Calculated properties

With DD-PBE0, we obtain for H_i in a-Al-Sn-Zn-O (Al:Sn:Zn = 1:2:4) (remark: a learned potential made the glass; not checked against measurements; some of its traps are shallow in r2SCAN, and may ionise in a larger cell) a σ[E(OH + 2 adjacent trapped e⁻) − E(hydride)] across sites for q = -1 of 0.42 eV.